Simulation summary

LaNbAl4 (F-43m) was studied in PBEsol, where its polycrystalline shear modulus in the Voigt-Reuss-Hill approximation equals 40.25 GPa, its E_VRH equals 106.3 GPa, its C11 equals 168.1 GPa, its C12 equals 64.34 GPa, its C44 equals 33.93 GPa and its Voigt-Reuss-Hill Poisson ratio ν_VRH equals 0.321.